Q: What does harmonic transition-state theory on r2SCAN+rVV10//rev-vdW-DF2 give for the reaction Ru(Me-amd)2(CO)2* → Ru(Me-amd)(CO)2* + Me-amd* on Ru(0001) precovered with 4.4 C2H5 per nm² (1.59 nm² cell, Me-amd: N,N'-dimethylacetamidinate) (remark: the same calculation in rev-vdW-DF2 missed its lab check on clean surfaces' barriers; the layer rearranges into a higher form than its reference, and a lower one may exist; the search may have missed a lower arrangement of the layer; DFT didn't follow the whole path; may be too fast, as any rise to the separated fragments isn't counted)?
A: The lg(k_fwd/s⁻¹) at 200 °C is 9.2, the lg(k_fwd/s⁻¹) at 300 °C is 10.0, the lg(k_fwd/s⁻¹) at 400 °C is 10.5 and the log10 of the reactive sticking coefficient at 300 °C, neglecting site blocking by the layer is 0.0.

Q: What does harmonic transition-state theory on optB88-vdW//rev-vdW-DF2 give for the conversion of surface-bound CH3CH2I to surface-bound CH3CHI and one H adatom on Mo(110) with acac preadsorbed at an areal density of 2.3 nm⁻² (1.75 nm² cell, acac: acetylacetonate) (remark: the same calculation in rev-vdW-DF2 missed its lab check on clean surfaces' barriers; the layer has a lower arrangement that the search missed)?
A: The lg(k_fwd/s⁻¹) at 200 °C is 1.9, the lg(k_fwd/s⁻¹) at 300 °C is 3.6 and the lg(k_fwd/s⁻¹) at 400 °C is 4.9.

Q: What does harmonic transition-state theory on optB88-vdW//rev-vdW-DF2 give for the reaction Ti(CH3)2Cp2* → Ti(cyclo[CCHCHCHCH])(CH3)2(Cp)* + H* on Si/Ti-terminated C54-TiSi2(131) (axes a < b < c) (remark: the same calculation in rev-vdW-DF2 missed its lab check on barriers)?
A: The lg(k_fwd/s⁻¹) at 200 °C is 4.3, the lg(k_fwd/s⁻¹) at 300 °C is 5.8, the lg(k_fwd/s⁻¹) at 400 °C is 6.8 and the common logarithm of the reaction probability per molecule striking the surface from the gas at 300 °C is 0.0.

Task: estimate the harmonic transition-state theory on rev-vdW-DF2 result for CH2CHCH(a) → CH2CCH(a) + H(a) on the Rh(100) facet (remark: this method missed its lab check on barriers).
Answer: lg(k_fwd/s⁻¹) at 200 °C 11.4, lg(k_fwd/s⁻¹) at 300 °C 11.7, lg(k_fwd/s⁻¹) at 400 °C 11.9 and log10 of the reverse rate coefficient in s⁻¹ per surface site at 300 °C, for unit coverages of the reacting species 7.7

Task: estimate the harmonic transition-state theory on r2SCAN+rVV10//rev-vdW-DF2 result for the reaction AlH(N(CH3)2)2* → AlH(N(CH3)2)* + N(CH3)2* on Al-terminated Ni2Al3(10-11) (remark: the same calculation in rev-vdW-DF2 missed its lab check on barriers).
Answer: lg(k_fwd/s⁻¹) at 200 °C 6.1, lg(k_fwd/s⁻¹) at 300 °C 7.4, lg(k_fwd/s⁻¹) at 400 °C 8.3, log10 of the reverse rate coefficient in s⁻¹ per surface site at 300 °C, for unit coverages of the reacting species 7.6 and common logarithm of the reaction probability per molecule striking the surface from the gas at 300 °C 0.0

Task: estimate the harmonic transition-state theory on optB88-vdW//rev-vdW-DF2 result for the reaction Ru(EtCp)2* → Ru(cyclo[C(CHCH3)CHCHCHCH])(EtCp)* + H* on Al-terminated RuAl(100) precovered with 22.3 Ru per nm² (slab area 1.61 × 10⁻¹⁴ cm² per cell) (remark: the same calculation in rev-vdW-DF2 missed its lab check on clean surfaces' barriers; an adsorbate's ring lies on the surface, and has nearly left its metal; it may split as it lands; the search may have missed a lower arrangement of the layer; may be too fast, as any rise to the separated fragments isn't counted).
Answer: lg(k_fwd/s⁻¹) at 200 °C 12.5, lg(k_fwd/s⁻¹) at 300 °C 12.6 and lg(k_fwd/s⁻¹) at 400 °C 12.7

Q: What does harmonic transition-state theory on r2SCAN+rVV10//rev-vdW-DF2 give for the dissociation of adsorbed HfF2 into adsorbed HfF and F on the Hf/N-terminated HfN(100) surface (remark: the same calculation in rev-vdW-DF2 missed its lab check on barriers)?
A: The lg(k_fwd/s⁻¹) at 200 °C is -5.6, the lg(k_fwd/s⁻¹) at 300 °C is -2.4, the lg(k_fwd/s⁻¹) at 400 °C is -0.1 and the log10 of the reverse rate coefficient in s⁻¹ per surface site at 300 °C, for unit coverages of the reacting species is 4.1.

Task: estimate the harmonic transition-state theory on rev-vdW-DF2 result for the reaction Ir(MeCp)(chd)* → Ir(cyclo[C(CH2)CHCHCHCH])(chd)* + H* on Ir(211) precovered with 5.5 H per nm² (1.82 nm² cell, chd: 1,3-cyclohexadiene) (remark: this method missed its lab check on clean surfaces' barriers; an adsorbate's ring lies on the surface, and has nearly left its metal; may be too fast, as any rise to the separated fragments isn't counted).
Answer: lg(k_fwd/s⁻¹) at 200 °C 8.5, lg(k_fwd/s⁻¹) at 300 °C 9.4 and lg(k_fwd/s⁻¹) at 400 °C 10.0

Task: estimate the harmonic transition-state theory on rev-vdW-DF2 result for the reaction Hf(N(CH3)2)3(Cp)* → Hf(cyclo[CCHCHCHCH])(N(CH3)2)3* + H* on Si-terminated HfSi(210) (axes b < c < a) (remark: this method missed its lab check on barriers).
Answer: lg(k_fwd/s⁻¹) at 200 °C 6.7, lg(k_fwd/s⁻¹) at 300 °C 7.8, lg(k_fwd/s⁻¹) at 400 °C 8.5 and common logarithm of the reaction probability per molecule striking the surface from the gas at 300 °C -0.1

Task: estimate the harmonic transition-state theory on r2SCAN+rVV10//rev-vdW-DF2 result for SiI3N(C(CH3)(NCH3))(CH3)(ads) → Me-amd(ads) + SiI3(ads) on NiSi(010) with Ni/Si termination (axes b < a < c) (Me-amd: N,N'-dimethylacetamidinate) (remark: the same calculation in rev-vdW-DF2 missed its lab check on barriers; a lower, chelated state may have been missed; the path may rise further; only an estimate, as no saddle converged; further bonds break past the saddle).
Answer: lg(k_fwd/s⁻¹) at 200 °C 7.4, lg(k_fwd/s⁻¹) at 300 °C 8.3 and lg(k_fwd/s⁻¹) at 400 °C 8.9

Task: estimate the harmonic transition-state theory on r2SCAN+rVV10//rev-vdW-DF2 result for the reaction SiH2I2* → SiH2I* + I* on Si-terminated PtSi(011) (axes b < a < c) precovered with 15.8 Si per nm² (1.58 nm² cell) (remark: the same calculation in rev-vdW-DF2 missed its lab check on clean surfaces' barriers; the search may have missed a lower arrangement of the layer).
Answer: lg(k_fwd/s⁻¹) at 200 °C 9.7, lg(k_fwd/s⁻¹) at 300 °C 10.1, lg(k_fwd/s⁻¹) at 400 °C 10.4 and common logarithm of the reaction probability per molecule striking the surface from the gas at 300 °C -1.6

Task: estimate the harmonic transition-state theory on RPBE//rev-vdW-DF2 result for IrCl(CO)3_ads + H_ads → Ir(CO)3_ads + HCl_ads on mixed Al/Ir-terminated IrAl(110) pre-covered with 7.8 H per nm² (slab area 1.02 × 10⁻¹⁴ cm² per cell) (remark: a bond is so stretched that an adsorbate may be little more than its pieces; an adsorbed state may be short-lived; the layer rearranges into a higher form than its reference, and a lower one may exist; may be too fast, as any rise to the separated fragments isn't counted).
Answer: log10 of the forward rate coefficient in s⁻¹ per surface site at 200 °C, for unit coverages of the reactants 1.0, log10 of the forward rate coefficient in s⁻¹ per surface site at 300 °C, for unit coverages of the reactants 3.1 and log10 of the forward rate coefficient in s⁻¹ per surface site at 400 °C, for unit coverages of the reactants 4.5

Q: What does harmonic transition-state theory on r2SCAN+rVV10//rev-vdW-DF2 give for AlBrCl* → AlCl* + Br* on D0₂₃-ZrAl3(110), Al-terminated (remark: the same calculation in rev-vdW-DF2 missed its lab check on barriers)?
A: The lg(k_fwd/s⁻¹) at 200 °C is 10.3, the lg(k_fwd/s⁻¹) at 300 °C is 10.7, the lg(k_fwd/s⁻¹) at 400 °C is 11.0 and the log10 of the reverse rate coefficient in s⁻¹ per surface site at 300 °C, for unit coverages of the reacting species is 10.3.

Task: estimate the harmonic transition-state theory on RPBE//rev-vdW-DF2 result for the reaction MoF5* → MoF4* + F* on Si-terminated Mo3Si(110) precovered with 3.0 N(CH3)2 per nm² (slab area 1.35 × 10⁻¹⁴ cm² per cell) (remark: the layer rearranges into a higher form than its reference, and a lower one may exist; may be too fast, as any rise to the separated fragments isn't counted).
Answer: lg(k_fwd/s⁻¹) at 200 °C 11.0, lg(k_fwd/s⁻¹) at 300 °C 11.4, lg(k_fwd/s⁻¹) at 400 °C 11.6 and log10 of the reactive sticking coefficient at 300 °C, neglecting site blocking by the layer -0.5

Task: estimate the harmonic transition-state theory on rev-vdW-DF2 result for the reaction Al(Me-amd)(C2H5)2* → Al(C2H5)2* + Me-amd* on Al/Cu-terminated θ-CuAl2(101) (Me-amd: N,N'-dimethylacetamidinate) (remark: this method missed its lab check on barriers).
Answer: lg(k_fwd/s⁻¹) at 200 °C 11.5, lg(k_fwd/s⁻¹) at 300 °C 11.8, lg(k_fwd/s⁻¹) at 400 °C 12.0, log10 of the reverse rate coefficient in s⁻¹ per surface site at 300 °C, for unit coverages of the reacting species 12.5 and common logarithm of the reaction probability per molecule striking the surface from the gas at 300 °C 0.0

Q: What does harmonic transition-state theory on r2SCAN+rVV10//rev-vdW-DF2 give for the reaction Sc(Me-amd)Cp2* → Sc(CH3NC(CH3)NCH2)Cp2* + H* on Al/Sc-terminated Al3Sc(111) precovered with 10.3 Sc per nm² (2.03 nm² cell, Me-amd: N,N'-dimethylacetamidinate) (remark: the same calculation in rev-vdW-DF2 missed its lab check on clean surfaces' barriers; may include the slab's own magnetism; the program warned about an electronic state; an adsorbate's ring lies on the surface, and has nearly left its metal; an adsorbed state may be short-lived; it may split as it lands; may be too fast, as any rise to the separated fragments isn't counted; further bonds break past the saddle)?
A: The lg(k_fwd/s⁻¹) at 200 °C is 13.0, the lg(k_fwd/s⁻¹) at 300 °C is 13.1 and the lg(k_fwd/s⁻¹) at 400 °C is 13.1.

Task: estimate the harmonic transition-state theory on rev-vdW-DF2 result for MoOI3_ads → MoI3_ads + O_ads on silicon-terminated Mo5Si3(110) (remark: this method missed its lab check on barriers).
Answer: lg(k_fwd/s⁻¹) at 200 °C 11.0, lg(k_fwd/s⁻¹) at 300 °C 11.3, lg(k_fwd/s⁻¹) at 400 °C 11.5 and log10 of the reverse rate coefficient in s⁻¹ per surface site at 300 °C, for unit coverages of the reacting species -0.3

Task: estimate the harmonic transition-state theory on RPBE//rev-vdW-DF2 result for CH3CH(CH)NCHCNC(CH3)CH3* dissociation into CH3C(CH3)NCCHN* and CH3CHCH* on the Co/Si-terminated CoSi2(110) surface.
Answer: lg(k_fwd/s⁻¹) at 200 °C 6.5, lg(k_fwd/s⁻¹) at 300 °C 7.7, lg(k_fwd/s⁻¹) at 400 °C 8.6 and log10 of the reverse rate coefficient in s⁻¹ per surface site at 300 °C, for unit coverages of the reacting species 1.5

Task: estimate the harmonic transition-state theory on RPBE//rev-vdW-DF2 result for the reaction Al(CH3)3Cl* → Al(CH3)3* + Cl* on Al-terminated NiAl(100) (remark: a bond is so stretched that an adsorbate may be little more than its pieces).
Answer: lg(k_fwd/s⁻¹) at 200 °C 12.3, lg(k_fwd/s⁻¹) at 300 °C 12.3 and lg(k_fwd/s⁻¹) at 400 °C 12.3

Task: estimate the harmonic transition-state theory on r2SCAN+rVV10//rev-vdW-DF2 result for bond scission in SiH2Cl2* yielding SiHCl2* + H* on Si-terminated NiSi2(111) after adsorption of an additional 15.6 Si atoms nm⁻² (slab area 1.15 × 10⁻¹⁴ cm² per cell) (remark: the same calculation in rev-vdW-DF2 missed its lab check on clean surfaces' barriers).
Answer: lg(k_fwd/s⁻¹) at 200 °C 4.8, lg(k_fwd/s⁻¹) at 300 °C 6.1, lg(k_fwd/s⁻¹) at 400 °C 7.0 and common logarithm of the reaction probability per molecule striking the surface from the gas at 300 °C -7.0

Task: estimate the harmonic transition-state theory on r2SCAN+rVV10//rev-vdW-DF2 result for the reaction Zr(cyclo[CCHCHCHCH])Cl3* → ZrCl3* + cyclo[CCHCHCHCH]* on Si-terminated ZrSi2(021) (axes c < a < b) (remark: the same calculation in rev-vdW-DF2 missed its lab check on barriers; close to its periodic image, so may depend on the cell's size; DFT didn't follow the whole path).
Answer: lg(k_fwd/s⁻¹) at 200 °C 0.9, lg(k_fwd/s⁻¹) at 300 °C 2.9, lg(k_fwd/s⁻¹) at 400 °C 4.2 and log10 of the reverse rate coefficient in s⁻¹ per surface site at 300 °C, for unit coverages of the reacting species 2.3

Q: What does harmonic transition-state theory on RPBE//rev-vdW-DF2 give for the reaction Co(CO)4* → Co(CO)3* + CO* on Co/Si-terminated CoSi(100) precovered with 3.4 CO per nm² (1.17 nm² cell) (remark: it may split as it lands; only an estimate, as no saddle converged; may be too fast, as any rise to the separated fragments isn't counted)?
A: The lg(k_fwd/s⁻¹) at 200 °C is 13.0, the lg(k_fwd/s⁻¹) at 300 °C is 13.1 and the lg(k_fwd/s⁻¹) at 400 °C is 13.1.